With GGA-PBE, we obtain for orthorhombic Fe2CoNi5 [Pmmm] (-2.4% biaxial strain in the (100) plane, other dimensions held) a N(E) within ~0.2 eV of EF of 0.634 states/eV per atom, a spin polarisation of the electronic states near the Fermi level of -53.32 % and a maximum atom-resolved spin moment of 2.725 μB.
Calculations on NiAs-type NiBi with LDA yield a N(E) within ~0.2 eV of EF of 0.590 states/eV per atom and a mean carrier speed at the Fermi energy of 6.276 10⁵ m/s.
With rev-vdW-DF2, we obtain for alpha-WSi2 (-3% uniaxial strain along [100]) a N(E) within ~0.2 eV of EF of 0.128 states/eV per atom, an energy relative to the unstrained structure of 15.51 meV/atom and a tension-positive uniaxial stress of -12.15 GPa.
Calculations on rhombohedral InGaNAs [R3m] with LDA yield a N(E) within ~0.2 eV of EF of 0.295 states/eV per atom.
With LDA, we obtain for B2 CoAl [Pm-3m] a N(E) within ~0.2 eV of EF of 0.392 states/eV per atom, a polycrystalline shear modulus in the Voigt-Reuss-Hill approximation of 123.4 GPa, an E_VRH of 309.1 GPa, an elastic constant C11 of 322.2 GPa, an elastic constant C12 of 150.2 GPa and an elastic constant C44 of 157.3 GPa. As measured, it has a Young's modulus of 294 GPa (B2).
With LDA, we obtain for monoclinic Cu2In3 [C2/m] (at 5 GPa) a N(E) within ~0.2 eV of EF of 0.336 states/eV per atom.
Calculations on cubic YO [F-43m] (-1% biaxial strain in the (110) plane) with GGA-PBE yield a N(E) within ~0.2 eV of EF of 0.749 states/eV per atom, a mean carrier speed at the Fermi energy of 3.957 10⁵ m/s, an energy relative to the unstrained structure of 1.931 meV/atom and an average in-plane normal stress (+ tensile, − compressive) of -1.803 GPa.
Calculations on tetragonal Sn3Ge [P-4m2] (-0.8% biaxial strain in the (001) plane) with GGA-PBE yield a N(E) within ~0.2 eV of EF of 0.092 states/eV per atom, an energy relative to the unstrained structure of 0.895 meV/atom and an average in-plane normal stress (+ tensile, − compressive) of -0.533 GPa.
With r²SCAN, we obtain for TaWCN [P3m1] a N(E) within ~0.2 eV of EF of 0.216 states/eV per atom and a mean carrier speed at the Fermi energy of 4.449 10⁵ m/s.
With GGA-PBE, we obtain for hexagonal Ba2CuS3 [P-6] (on the lattice of Ba2CuSe3) a N(E) within ~0.2 eV of EF of 0.720 states/eV per atom, a spin polarisation of the electronic states near the Fermi level of -54.71 % and a maximum atom-resolved spin moment of 0.347 μB.
Calculations on AlBAs2 [P-3m1] with r2SCAN+rVV10 yield a N(E) within ~0.2 eV of EF of 0.319 states/eV per atom.
With GGA-PBEsol, we obtain for tetragonal La2NiZnBi4 [P-4m2] (at 4 GPa) a N(E) within ~0.2 eV of EF of 0.439 states/eV per atom.